{"formula": "amorphous InGaZnO4 (a-InGaZnO4)", "case": "O atom (bonded to 2 In, 1 Ga and 1 Zn; 3.87 Å from the defect) at an O vacancy holding one H (charge +1; as H on metal; the missing O was bonded to 1 In, 1 Ga and 1 Zn; nearest metals In at 1.9 Å, Ga at 2.3 Å, Zn at 2.4 Å, In at 2.8 Å and In at 3.4 Å)", "xc": "LAK on r²SCAN geometries", "remark": "such values missed their lab check; a learned potential made the glass", "NQCC C_Q for ¹⁷O [MHz]": -2.23}